Calculated properties

rhombohedral Ag3NpCl8 (space group R-3m) by r²SCAN+rVV10 => largest spin moment within a sphere 2.83 μB
monoclinic Cs2PbUS4 (space group P2/m) by r²SCAN+rVV10 => largest spin moment within a sphere 1.92 μB
monoclinic Y2Mn2C3 (space group C2/m) by DFT (r2SCAN) => largest spin moment within a sphere 1.54 μB
orthorhombic CuMg14CoO16 (space group Pmmm) by r²SCAN+U => largest spin moment within a sphere 2.58 μB
orthorhombic ZrMnGe (space group Pnma) by DFT (r2SCAN) => largest spin moment within a sphere 3.46 μB, best other order less best altermagnet -57 meV per magnetic atom
monoclinic La2Co2Ni (space group C2/m) by DFT (r2SCAN) => largest spin moment within a sphere 1.60 μB
monoclinic Rb2Bi2US6 (space group C2/m) by r²SCAN+rVV10 => largest spin moment within a sphere 1.91 μB
Mn2Pd8Te (space group Immm) by DFT (r2SCAN) => largest spin moment within a sphere 4.25 μB